{"formula": "Ru2EuSi2", "sg": "No. 139", "xc": "r2SCAN meta-GGA", "Eu phonon band center [1/cm]": 96, "Ru phonon band center [1/cm]": 191, "Si phonon band center [1/cm]": 333}
{"formula": "NiRuSbO6", "sg": "P-31c", "xc": "r²SCAN+U", "Ni phonon band center [1/cm]": 182, "Ru phonon band center [1/cm]": 271, "Sb phonon band center [1/cm]": 222, "O phonon band center [1/cm]": 476}
{"formula": "sederholmite (nickel selenide)", "xc": "r2SCAN meta-GGA", "Ni phonon band center [1/cm]": 156, "Se phonon band center [1/cm]": 153}
{"formula": "In3Au2PdSc3", "sg": "No. 189", "xc": "r2SCAN meta-GGA", "Sc phonon band center [1/cm]": 176, "Pd phonon band center [1/cm]": 132, "Au phonon band center [1/cm]": 84, "In phonon band center [1/cm]": 124}